Computed values

Task: estimate the r²SCAN+rVV10 result for Br6 Rb1 Sc1 Y1 (P-31c).
Answer: electron effective mass 5.00 m_0

Task: estimate the r2SCAN result for Be2 Ca1 N2 (I4/mcm).
Answer: electron effective mass 0.54 m_0

Task: estimate the r²SCAN+rVV10 result for H10 Mn3 N4 O2 S8 Sb4 (P-1).
Answer: electron effective mass 0.83 m_0

Task: estimate the r²SCAN+rVV10 result for Cl6 K1 Li1 Pb1 (P312).
Answer: electron effective mass 1.20 m_0

Task: estimate the r²SCAN+rVV10 result for In1 S1 Sb1 (Cm).
Answer: electron effective mass 0.24 m_0

Task: estimate the r2SCAN result for BaCaCoN2 (C2/m).
Answer: electron effective mass 1.20 m_0

Q: What does r²SCAN+rVV10 give for At2 Co1 (I-42d)?
A: The electron effective mass is 4.90 m_0.

Q: What does r2SCAN give for Ge7 Si9 (P1)?
A: The electron effective mass is 0.31 m_0.

Task: estimate the r2SCAN result for sodium zinc arsenate (P6₃).
Answer: electron effective mass 0.43 m_0

Task: estimate the r2SCAN result for CsLiGd2O4 (Cmcm).
Answer: electron effective mass 0.80 m_0

Q: What does r²SCAN+U give for Ba8 Fe8 O21 (P1)?
A: The electron effective mass is 4.10 m_0.

Q: What does r²SCAN+U give for F5 Ni3 O1 (P2/m)?
A: The electron effective mass is 9.20 m_0.

Q: What does r²SCAN+U give for Mn2 O6 Sn1 Tl1 (P1)?
A: The electron effective mass is 0.31 m_0.

Q: What does r2SCAN give for Li2ScPuSe4 (P2/m)?
A: The electron effective mass is 15.00 m_0.

Task: estimate the r²SCAN+U+rVV10 result for KCuVCl6 (C2).
Answer: electron effective mass 8.80 m_0

Task: estimate the r²SCAN+rVV10 result for Ag2 K1 Rb3 Sb2 (Pm).
Answer: electron effective mass 0.43 m_0

Q: What does r2SCAN give for In1 La3 Ni1 S7 (P6₃)?
A: The electron effective mass is 8.10 m_0.

Task: estimate the r2SCAN result for CsHg4I (F-43m).
Answer: electron effective mass 0.09 m_0

Task: estimate the r2SCAN result for Na2Ga2SeS2 (C2/m).
Answer: electron effective mass 0.33 m_0

Task: estimate the r²SCAN+rVV10 result for Br2 Cs2 Ge1 I2 (I4/mmm).
Answer: electron effective mass 0.18 m_0

Task: estimate the r2SCAN result for Ba1 Mg1 O2 (Cmcm).
Answer: electron effective mass 0.57 m_0

Q: What does r²SCAN+rVV10 give for Cl2 I4 Pu1 Rb2 (P-1)?
A: The electron effective mass is 27.00 m_0.

Task: estimate the r²SCAN+U result for La3CrTi3O12 (P1).
Answer: electron effective mass 1.20 m_0

Task: estimate the r2SCAN result for antimony trifluoride (P2₁2₁2₁).
Answer: electron effective mass 1.80 m_0